Calculated properties

With HSE06, we obtain for NaV3O6(SO4)2 (space group R32) a computed bandgap energy of 3.47 eV.